Within DFT (PBEsol), Ir2 Si1 in Fm-3m, no. 225 is found to have an incompressibility of 276 GPa. Within PET-OMAD-S (machine-learned potential), Al1 Ga2 In3 P6 in C2/m, no. 12 is found to have an incompressibility of 84 GPa. Within DFT-LDA, Au1 In1 Sn1 in F-43m, no. 216 is found to have an incompressibility of 84 GPa. Within DFT (PBEsol), strontium disilicide in P4332, no. 212 is found to have an incompressibility of 63 GPa. When SrSi2 (P4332) is measured, the bulk modulus is 50.3 GPa (SrSi2 type). Within PET-MAD-S 1.6 (machine-learned potential), F5 Fr2 Nb1 O1 in I4mm, no. 107 is found to have an incompressibility of 10 GPa. Within DFT (PBEsol), bct Sn in I4/mmm is found to have an incompressibility of 55 GPa. Experimentally, it has a bulk modulus of 56.65 GPa (body-centered tetragonal, high-pressure phase, extrapolated to zero pressure, diamond anvil XRD). Within rVV10, PdGeSe4 in P2/m is found to have an incompressibility of 40 GPa. Within DFT (PBEsol), CaMgGa2Al in I-4m2 is found to have an incompressibility of 57 GPa. Within DFT-LDA, Rh3P3ICl5 in P31m is found to have an incompressibility of 39 GPa. Within DFT (PBEsol), Ba1 Ca1 Sb2 Zn1 in Cmc21, no. 36 is found to have an incompressibility of 40 GPa. K3 Sb1 Te4 in I-43m, no. 217 was studied in PET-OMat-S (machine-learned potential), where its incompressibility equals 9 GPa. Within DFT (PBEsol), Ag1 Cl4 In1 in I-4, no. 82 is found to have an incompressibility of 4 GPa.